Computed values

B3LYP-D4/C-PCM with no outer waters run on [AlF2(H2O)4]⁺(aq), singlet state, octahedral geometry finished: Al-F distance = 1.733 Å, shortest Al–O(aqua) bond length = 1.964 Å, d_max(Al–OH2) = 1.969 Å